Simulation summary

When Al5Sr2Zn12 in R-3m is calculated with r2SCAN, the ε_2^inter(0.5 eV) is 98, the ε_2^inter(0.75 eV) is 58, the ε_2^inter(1 eV) is 63, the ε_2^inter(1.25 eV) is 58, the ε_2^inter(1.5 eV) is 59 and the ε_2^inter(2 eV) is 40.
We ran r2SCAN on C3La3Mo in Cmcm and found that its ε_2^inter(0.5 eV) is 14, its ε_2^inter(0.75 eV) is 13, its ε_2^inter(1 eV) is 12, its ε_2^inter(1.25 eV) is 15, its ε_2^inter(1.5 eV) is 12 and its ε_2^inter(2 eV) is 14.